HSE06 hybrid DFT run on monoclinic Hf₀.₅Zr₀.₅O₂ of space group P21/c doped with Nb at a 6.25% cation-site fraction and N at a 3.12% anion-site fraction, 0 GPa, Hf₁₅Zr₁₅Nb₂O₆₂N₂ quasirandom supercell, single configuration (remark: not checked against measurements) finished: theoretical band gap (counting any defect levels) = 4.58 eV
HSE06 on r²SCAN+rVV10 geometries run on Zr-substituted perovskite SrTiO₃ (7 Zr on Ti sites per 8 formula units), SQS, no configurational averaging, zero stress, space group: P-1 (remark: not checked against measurements) finished: theoretical band gap = 4.64 eV